HSE06 predicts that Au on Si's site in 4H-SiC (P63mc) (on the 2b site with 4 C neighbours at a mean 1.89 Å) has an emission bandwidth at 300 K for electron capture by a center of charge 0 of 0.34 eV.